## trigonal U2SbN2 [No. 164]
DFT (PBEsol) results
enthalpy of formation: -1.11 eV per atom

## orthorhombic IrCo3 [No. 44]
DFT (PBEsol) results
enthalpy of formation: 0.02 eV per atom

## tetragonal Y5AgIn4 [No. 123]
PET-OMat-S (machine-learned potential) results
enthalpy of formation: -0.48 eV per atom

## orthorhombic Ti2VMoSe8 [No. 25]
rev-vdW-DF2 results
enthalpy of formation: -0.84 eV per atom

## trigonal Ti3Si5C8 [No. 156]
r2SCAN meta-GGA results
enthalpy of formation: -0.26 eV per atom

## tetragonal Cs2TiClBr5 [No. 107]
PET-OMat-S (machine-learned potential) results
enthalpy of formation: -1.74 eV per atom

## rhombohedral NaLiTa2O6 [No. 146], ordering with R3 symmetry, 50% of pairs unlike
SevenNet-l3i5+D3(BJ) (machine-learned potential) results
enthalpy of formation: -2.57 eV per atom

## hexagonal Fe2CoPt [No. 187]
DFT (PBEsol) results
enthalpy of formation: 0.05 eV per atom

## orthorhombic VMoWReSe8 [No. 25]
DFT-LDA results
enthalpy of formation: -0.57 eV per atom

## In6AlP5Sb2 [R3m]
PET-OMAD-S (machine-learned potential) results
enthalpy of formation: -0.14 eV per atom

## monoclinic RuInS4 [No. 14]
SOGGA results
remark: doubtful: it includes the strain energy of another functional's geometry
enthalpy of formation: -0.35 eV per atom

## Sn7Ga2O6 [C2/m]
r2SCAN meta-GGA results
enthalpy of formation: -0.82 eV per atom

## Ti8N [P42/mnm]
r2SCAN meta-GGA results
enthalpy of formation: -0.40 eV per atom

## rhombohedral Y3GaO6 [No. 146]
r2SCAN meta-GGA results
enthalpy of formation: -3.34 eV per atom

## cubic tin monoselenide [No. 216]
TM results
enthalpy of formation: -0.07 eV per atom
observed: SnSe (Pnma): formation enthalpy = -21.5 kcal/mol (298 K)

## tetragonal cadmium indium selenide [No. 111]
r2SCAN meta-GGA results
enthalpy of formation: -0.73 eV per atom